First-principles data

[HSE06] wurtzite AlN [P63mc], O migration by the interstitial mechanism, path: the lowest for long-range travel within one plane, charge -2 (remark: not checked against measurements): diffusion barrier = 1.18 eV, migration volume ΔVm = ∂Em/∂P = 2.6 Å^3, slope of migration energy vs. tensile biaxial strain in the (001) plane = -72 meV/%, smallest signed change in migration barrier per unit tensile strain over all orientations, uniaxial stress along [100] = -81 meV/%, (∂Em/∂ε)_max over orientations, uniaxial stress along [100], tension positive = 27 meV/%
[r2SCAN + Boltzmann transport with a constant mean free path] ThCr2Si2-type LaIr₂Si₂, relaxed using the r2SCAN functional (remark: not checked against measurements): transverse Lorentz-force magnetoresistance Δρ/ρ (mean over three axes, B × MFP = 100 T nm) = 0.38 %, transverse Lorentz-force magnetoresistance Δρ/ρ (mean over three axes, B × MFP = 1000 T nm) = 17 %, longitudinal orbital magnetoresistance Δρ/ρ at Bℓ = 100 T nm, averaged over three axes = 0.19 %, longitudinal orbital magnetoresistance Δρ/ρ at Bℓ = 1000 T nm, averaged over three axes = 12 %
[r2SCAN molecular dynamics] Si(111), with one H on each top Si atom, then modified (H replaced by F: 0.9 per nm²), recoil ejection of SiF from the surface, kick along the outward normal to the group SiF as a whole, which has 3 Si-Si bonds to the surface and whose Si lies 1.63 Å below the highest atom, 1.15 nm² cell at 0 K, one trajectory after a recoil of 8.119 eV: SiF center-of-mass kinetic energy along the surface normal at 10.3 fs = 6.93 eV, SiF center-of-mass kinetic energy along the surface normal at 19.3 fs = 4.92 eV, SiF center-of-mass kinetic energy along the surface normal at 32.8 fs = 2.72 eV, SiF center-of-mass kinetic energy along the surface normal at 49.3 fs = 1.87 eV, SiF center-of-mass kinetic energy along the surface normal at 68.8 fs = 1.29 eV, SiF center-of-mass kinetic energy along the surface normal at 92.8 fs = 0.87 eV
[HSE06 on r2SCAN geometries] amorphous 4:2:3 indium-gallium-zinc oxide, O vacancy (charge +1; the missing O was bonded to 1 In, 1 Ga and 2 Zn; nearest metals Ga at 1.7 Å, Zn at 2.1 Å, Zn at 2.2 Å, In at 2.4 Å and Zn at 3.5 Å) (remark: not checked against measurements; a learned potential made the glass; this form is never the stable one in HSE06): standard deviation of the complete electron paramagnetic resonance line shape from hyperfine coupling to indium, gallium and hydrogen nuclei = 74.4 mT, rms EPR linewidth ΔB_rms (whole pattern, In, Ga and H hyperfine structure, top-contributing nucleus left out) = 15.8 mT, participation ratio (PR) of the spin density as a fraction of a roughly 170-atom cell = 0.038
[ωB97M-V//ωB97X-D3(BJ)] gaseous TeMe2, name: dimethyltellurium: energy of the relaxed cation relative to the cation at the neutral geometry = -0.02 eV
[ωB97M-V/SMD//B3LYP-D4 with no outer waters] aqueous [Co(NH3)(H2O)5]²⁺, octahedral, quartet: HOMO energy level (E_HOMO) = -10.351 eV, LUMO eigenvalue (state may have diffuse character) = 0.380 eV, solvation energy from a continuum solvent model = -886.7 kJ mol⁻¹, dipole moment about the center of mass = 1.91 D
[ωB97M-V//ωB97X-D3(BJ)] gas-phase dissociation IrCp(NMe3)⁻ (rearranged) → IrCp⁻ + NMe3 (remark: not checked against measurements): dissociation energy at 0 K = 0.80 eV
[r²SCAN] amorphous 1:1:2 indium-gallium-zinc oxide, O atom (bonded to 2 Ga and 1 Zn; 3.99 Å from the defect) at interstitial H (charge -1; as a hydroxyl; nearest metals Ga at 2.3 Å, Zn at 2.4 Å, Zn at 2.5 Å, Zn at 2.5 Å and In at 3.1 Å) (remark: such values missed their lab check; a learned potential made the glass; it may ionize in a larger cell; metals trap two of the electrons, and in HSE06 such forms are almost never as stable as charge +1): C_Q (e²qQ/h) of ¹⁷O = 3.81 MHz, quadrupolar asymmetry parameter ηQ = 0.84